First-principles data

## Rh2Zn3 (P4/m)
DFT-r2SCAN results
interband ε2 at 3 eV: 11
interband ε2 at 5 eV: 9.8

## Rb2Zr(IO3)6 (R-3)
DFT-r2SCAN results
single-crystal elastic constant C15: 7.0 GPa

## BiNi2BP2O10 (P21/m)
r2SCAN+U results
absolute local spin moment on Ni including SOC: 1.73 Bohr magnetons

## Rb3PbIn3O8 (R-3m)
r2SCAN shifted to the HSE06 gap results
static refractive index n(0): 1.90
electronic dielectric constant: 3.60
real part of the complex refractive index at 589 nm: 1.95
long-wavelength refractive-index anisotropy: 0.096
birefringence (λ = 589 nm): 0.105
Abbe coefficient: 21